First-principles data

MnAu2Al in Fm-3m, (110) surface, 4.4 Å film by DFT-PBEsol => ⟨dNN⟩ 2.695 Å, film thickness (nucleus to nucleus) 2.300 Å, closest atom–atom distance 2.674 Å
MoFePt2 in No. 123, (1 1 0)-oriented surface, film thickness 3.8 Å by DFT-PBEsol => ⟨dNN⟩ 2.528 Å, film thickness (nucleus to nucleus) 1.858 Å, closest atom–atom distance 2.498 Å